First-principles data

Q: What does r2SCAN meta-GGA give for a (100)-oriented surface of PdAu (No. 51) (film thickness 4.7 Å)?
A: The density of states within about 0.2 eV of the Fermi level is 0.835 states/eV per atom.

Task: estimate the optPBE-vdW result for Hf$_{3}$Ru$_{2}$Ni (No. 123).
Answer: density of states within about 0.2 eV of the Fermi level 0.698 states/eV per atom

Q: What does SOGGA give for a (11-20)-oriented surface of ScAu$_{2}$AgGa$_{2}$ (No. 164) (film thickness 6.7 Å)?
A: The density of states within about 0.2 eV of the Fermi level is 0.549 states/eV per atom.

Task: estimate the r2SCAN meta-GGA result for the (100) surface of Pt4Pd4Bi (I4/mmm) (8.5 Å film) (remark: doubtful: the average over energy may be far from the value at the Fermi level itself, and can even change the other way).
Answer: density of states within about 0.2 eV of the Fermi level 1.024 states/eV per atom